DFT results

Ti₄Te₅ in P1
functional: r2SCAN+rVV10
magnetic moment: 0.00 μ_B/atom